Simulation summary

cubic perovskite BaZrO3 by r2SCAN+rVV10 -> density 6.23 g/cm³, energy above competing phases -54 meV/atom, cohesive energy 7.02 eV/atom [experiment: density 6.26 g/cm³ (cubic, theoretical (X-ray) density)]